Computed values

DFT (r2SCAN) predicts that Co2Ga (Cmcm) has a ρ_calc of 8.64 g/cm^3, an E_hull (compound itself excluded from the hull) of 139 meV per atom, a crystal binding energy relative to isolated atoms of 4.08 eV atom⁻¹ and a density of states at the Fermi level of 0.59 per eV per atom.
DFT (r2SCAN) gives L10-ordered MnGa a shear modulus G of 69 GPa and a Young's modulus of 168 GPa.